DFT results

According to r²SCAN, Sc4S7O [#8] has an E_form of -1.9 eV atom⁻¹.